Q: What does MACE-MPA-0 (machine-learned potential) give for vanadium on the niobium site in NbPd2Al3 (#123) (substitution level 1/4)?
A: The substitution energy E_sub is 0.54 eV.

Q: What does r²SCAN give for Sr_Ba in BaIrCu (#12) (substitution level 1/12)?
A: The substitution energy E_sub is -0.12 eV.

Task: estimate the r²SCAN+SOC result for Pt_Au in BaAu4Bi (#216) (substitution level 1/16) (remark: doubtful: it includes the strain energy of another functional's geometry).
Answer: substitution energy E_sub 0.21 eV

Task: estimate the r²SCAN result for Cl substituting for S (site 1 of 4) in TaSn3S8 (P2/m) (1 in 16) (remark: doubtful: it includes the strain energy of another functional's geometry).
Answer: substitution energy E_sub -0.17 eV

Task: estimate the r²SCAN result for Co_Ir in D019 MoIr3 (substitution level 1/18).
Answer: substitution energy E_sub 0.73 eV

Q: What does GGA-PBEsol give for Br_Se (site 1 of 6) in a sheet of WMo4S4Se6 (substitution level 1/12)?
A: The substitution energy E_sub is 1.22 eV.

Q: What does optPBE-vdW give for Ga_Sb in Sc4CuC2Sb (#187) (substitution level 1/4) (remark: doubtful: it includes the strain energy of another functional's geometry)?
A: The substitution energy E_sub is 0.35 eV.

Task: estimate the HSE result for Ni_Ge in hexagonal GeSb4Te7 (substitution level 1/4) (remark: doubtful: it includes the strain energy of another functional's geometry).
Answer: substitution energy E_sub -0.45 eV

Q: What does MACE-MPA-0 (machine-learned potential) give for In_Pb (site 1 of 3) in Pb5SnTe6 (#164) (substitution level 1/15)?
A: The substitution energy E_sub is 0.29 eV.

Q: What does HSE give for Sn_Sb (site 2 of 4) in GaAl7As4Sb4 (#160) (substitution level 1/12) (remark: doubtful: it includes the strain energy of another functional's geometry)?
A: The substitution energy E_sub is 1.08 eV.

Task: estimate the HSE result for Ni_Co in B2 CoAl (substitution level 1/16).
Answer: substitution energy E_sub -0.06 eV

Q: What does vdW-DF3-opt1 give for In_Au (next to 8 Au and 4 Cu) in Au4Cu (#139) (substitution level 1/20) (remark: doubtful: it includes the strain energy of another functional's geometry)?
A: The substitution energy E_sub is -0.27 eV.

Task: estimate the PET-OMAD-S (machine-learned potential) result for Mo_Ta (site 3 of 3) in Ta3WO6 (#146) (substitution level 1/12).
Answer: substitution energy E_sub 0.67 eV

Task: estimate the r²SCAN result for Si substituting for Al (next to 3 As and 1 P) in In3Al3PAs5 (Pm) (1 in 6).
Answer: substitution energy E_sub 2.09 eV

Task: estimate the SevenNet-l3i5 (machine-learned potential) result for Hf substituting for In in zinc-blende InP (F-43m) (1 in 16).
Answer: substitution energy E_sub -0.82 eV

Task: estimate the GGA-PBEsol result for Se_Bi (site 1 of 2) in Rb3KNa2Bi2 (#156) (substitution level 1/8).
Answer: substitution energy E_sub -1.04 eV